First-principles data

1. chalcopyrite NaPN₂: r²SCANh net magnetic moment μ 0.00 Bohr magnetons per atom
2. KSbO3-type Ir₃La₃O₁₁: DFT (r2SCAN) (remark: the magnetic order is undecided) net magnetic moment μ 0.03 Bohr magnetons per atom
3. ordered Ba₀.₈Sr₀.₂O (I4/m): DFT (r2SCAN) net magnetic moment μ 0.00 Bohr magnetons per atom
4. ZnCaTeS (R3m): r²SCAN+rVV10 net magnetic moment μ 0.00 Bohr magnetons per atom
5. caesium tetrachloroaurate (C2/c): rev-vdW-DF2 net magnetic moment μ 0.00 Bohr magnetons per atom
6. Ti₅ScN₄ (C2/m): DFT (r2SCAN) net magnetic moment μ 0.00 Bohr magnetons per atom
7. ordered HgTe₀.₂Se₀.₈ (I-4): DFT (r2SCAN) net magnetic moment μ 0.00 Bohr magnetons per atom
8. Sn₄Ru (Ccce): DFT-PBEsol net magnetic moment μ 0.00 Bohr magnetons per atom
9. Nb₇LiO₁₂ (P2₁/c): r²SCANh net magnetic moment μ 0.00 Bohr magnetons per atom
10. TaSc₅C₄ (C2/m): DFT (r2SCAN) net magnetic moment μ 0.00 Bohr magnetons per atom
11. zircon-type YAsO4 (I41/amd): hybrid DFT (HSE06) net magnetic moment μ 0.00 Bohr magnetons per atom
12. Cu2TiTe3 (C2/m): rev-vdW-DF2 net magnetic moment μ 0.00 Bohr magnetons per atom
13. ZnCa₂O₃ (Cmc2₁): DFT (r2SCAN) net magnetic moment μ 0.00 Bohr magnetons per atom
14. InSb2Se4 (R-3m): r²SCAN+rVV10 net magnetic moment μ 0.00 Bohr magnetons per atom
15. Ta₂HfC (Cmmm): DFT (r2SCAN) net magnetic moment μ 0.00 Bohr magnetons per atom
16. PdNa₂S₂ (Cmc2₁): r²SCAN+rVV10 net magnetic moment μ 0.00 Bohr magnetons per atom